DFT results

Heusler MnCo$_{2}$Si by AM05 -> density of states within about 0.2 eV of the Fermi level 0.319 states/eV per atom, mean Fermi velocity 4.912 10⁵ m/s, spin polarisation near the Fermi level 91.62 %, largest spin moment on one atom 2.974 μB [measured: ordered moment 3.6 μB (L21, for Mn)]
Li$_{2}$BiSbO$_{6}$ (No. 146) by MACE-MPA-0 (machine-learned potential) -> elastic constant C11 176.9 GPa, elastic constant C12 79.48 GPa, elastic constant C13 12.82 GPa, elastic constant C33 87.81 GPa, elastic constant C44 2.90 GPa
ZnSe, at 3 GPa by PBE0@PBE -> calculated band gap 3.08 eV [measured: ZnSe (cubic, F-43m) at ambient pressure: band gap 2.67 eV (300 K)]
Y$_{2}$GeSiO$_{7}$ (No. 12), C2/m order with 100% unlike pairs by GGA-PBE (remark: doubtful: it includes the strain energy of another functional's geometry) -> formation energy -2.88 eV per atom